Calculated properties

pristine W(110) compared to a-SiO2 with a surface OH density of 4.1 per nm², initial uptake of HfCl4 after the inhibitor trichloro(propyl)silane (100 Pa; a layer with a one-molecule gap in each cell wherever it stays), p_precursor = 10 Pa by transition-state theory on r²SCAN+rVV10 (no better than guessing on published processes) (remark: this method missed its lab check on sticking probabilities; first steps on ideal surfaces, not a film's selectivity; one patch of a glass that a learned potential made; the slab has a lower form; this approach missed its lab check on selectivity; uptake on W(110) is rough) => orders of magnitude by which uptake on W(110) is faster than on SiO2 at 150 °C 0.0, orders of magnitude by which uptake on W(110) is faster than on SiO2 at 250 °C 0.0